formula	symmetry	method	mean atomic volume [Å^3/atom]
SnCr3	No. 223	LDA	12.9